DFT results

r2SCAN predicts that monoclinic Ba3Ni3As4 in P2/m has a mean atomic volume of 24.1 A^3/atom.
r2SCAN+rVV10 gives trigonal ordered Hg0.6Cd0.4Te in P3m1 a mean atomic volume of 34.7 A^3/atom.
r2SCAN gives orthorhombic Ti4MnInGa2 in Pmmm a mean atomic volume of 16.6 A^3/atom.
r2SCAN predicts that Hf6Ge in C2/m has a mean atomic volume of 21.0 A^3/atom.
r2SCAN gives orthorhombic Ga2SiO5 in Pnnm a mean atomic volume of 11.6 A^3/atom.
r2SCAN+rVV10 gives rhombohedral Ba2Hg6Sc3CrOs4O24 in R-3 a mean atomic volume of 12.2 A^3/atom.
optB86b-vdW predicts that Ag3RuS8 in P1 has a mean atomic volume of 19.9 A^3/atom.
r2SCAN predicts that monoclinic Y2Zr2O7 in Pm has a mean atomic volume of 13.0 A^3/atom.
r2SCAN predicts that monoclinic HfZnSi2 in C2/m has a mean atomic volume of 15.8 A^3/atom.
r2SCAN predicts that monoclinic MgTa2O5 in C2/m has a mean atomic volume of 13.1 A^3/atom.
r2SCAN predicts that GeN in Pnnm has a mean atomic volume of 14.7 A^3/atom.
r2SCAN+rVV10 predicts that monoclinic Cs3RbPb2SnSi in Cc has a mean atomic volume of 44.8 A^3/atom.